First-principles data

| Crystal | Symmetry | System | Theory | Remark | Result |
|---|---|---|---|---|---|
| ordered HfPtS1.5Se2.5 | - | neutral Se vacancy (VSe) (site 3 of 3) in a sheet, 36 atoms per supercell | HISS | doubtful | IP 6.21 eV |
| Cu2ZnSiSe2Te2 | C2 | - | r²SCAN | - | a-axis lattice constant 12.78 angstrom; b 5.761 angstrom; cell length c 5.736 angstrom; β angle of the conventional unit cell 115.9 deg |